First-principles data

bare Cu(111), surface Cu atom (bonded to 9 Cu, and to F of the adsorbate; 0.1 Å above the adsorbate-free surface's top heavy atom; one of 7 alike) beside the adsorbed product of the step MoF6 → MoF5* + F*, coverage 1.14 per nm² / r2SCAN ΔSCF on r2SCAN+rVV10 geometries (remark: its lab check passed, but had no case like this; may be in another magnetic state; the product may have lower forms) / Cu 2p3/2 core-level binding energy relative to E_F (calibrated against one experimental peak): 931.92 eV / Cu 2p3/2 CLS relative to the substrate component: -0.88 eV / ΔBE_initial(Cu 2p3/2) vs. substrate peak: -0.50 eV / final-state contribution to the Cu 2p3/2 core-level shift relative to the substrate peak: -0.38 eV